First-principles data

Ce:HfO2 in the non-polar Pbcn phase, 6.25% Ce on cation sites, ε_xx = ε_yy = +3% referred to the polar phase's (111) plane, this phase's own lowest-energy orientation, one SQS realization, Hf30Ce2O64; r2SCAN (remark: not checked against measurements); energy referenced to the polar Pca21 film -6.8 meV per formula unit
tetragonal (P42/nmc) ZrO2:Gd with Gd at a cation-site fraction of 6.25% and compensating V_O at an O-site fraction of 1.56%, ε_xx = ε_yy = -1% referred to the polar phase's (111) plane, this phase's own lowest-energy orientation, one SQS realization, Zr30Gd2O63; PBEsol (remark: the same calculation in r2SCAN+rVV10 missed its lab check); energy referenced to the polar Pca21 film -3.7 meV per formula unit
tetragonal (P42/nmc) ZrO2:Y with Y at a cation-site fraction of 6.25% and compensating V_O at an O-site fraction of 1.56%, ε_xx = ε_yy = 0% referred to the polar phase's (001) plane, this phase's own lowest-energy orientation, one SQS realization, Zr30Y2O63; LDA (remark: the same calculation in r2SCAN+rVV10 missed its lab check); energy referenced to the polar Pca21 film -4.6 meV per formula unit
polar orthorhombic Hf0.5Zr0.5O2 (space group 29) with cation-site La at 6.25% and compensating O vacancies on 1.56% of the O sublattice, ε_xx = ε_yy = -2% referred to the polar phase's (111) plane, this phase's own lowest-energy orientation, one SQS realization, Hf15Zr15La2O63; r²SCAN+rVV10 (remark: not checked against measurements); energy referenced to the polar Pca21 film 0.0 meV per formula unit